Computed values

Formula, Case, Theory, Remark, A_iso(⁶⁹Ga) [MHz], ⁶⁹Ga principal hyperfine coupling (smallest in magnitude) [MHz], Intermediate-magnitude principal value of the ⁶⁹Ga hyperfine tensor [MHz], ⁶⁹Ga hyperfine tensor eigenvalue of greatest magnitude [MHz]
underdense amorphous InGaZnO₄ of density 4.75 g/cm³, "Ga atom (neighbours O at 1.79, 1.80 and 1.84 Å; nearest metal Zn at 2.85 Å; 1.9 Å from the defect) at an O vacancy (charge +1; the missing O was bonded to 2 In and 1 Ga; nearest metals In at 1.6 Å, Ga at 1.9 Å, Zn at 2.5 Å, In at 2.8 Å and Ga at 3.0 Å)", r²SCAN, not checked against measurements; a learned potential made the glass; this method's Ga and In couplings were 30 to 70% too small in two measured radicals; the isotropic part lacks core polarization; this form is never the stable one in HSE06, 381, 337, 339, 467
Ga₂O₃ (amorphous), "Ga atom (neighbours O at 1.81, 1.87, 1.90, 1.97 and 2.21 Å; nearest metal Ga at 2.81 Å; 4.44 Å from the defect) at an O vacancy (charge +1; the missing O was bonded to 3 Ga; nearest metals Ga at 1.7 Å, Ga at 2.3 Å, Ga at 3.1 Å, Ga at 3.3 Å and Ga at 3.6 Å)", HSE06 on r2SCAN geometries, not checked against measurements; a learned potential made the glass; this method's Ga and In couplings were 30 to 70% too small in two measured radicals; the isotropic part lacks core polarization; this form is never the stable one in HSE06, 52.1, 51.2, 52.1, 53.1